First-principles data

zinc-blende GeSi (F-43m), Mn on Si's site, ordered model, neutral, 3 unpaired electrons
functional: r2SCAN meta-GGA
remark: rough, as its electronic state depends on the k-points
d(Mn–Ge) to the closest Ge atom: 2.43 Å
distance from Mn to each of its 2nd to 4th closest Ge neighbours: 2.46 Å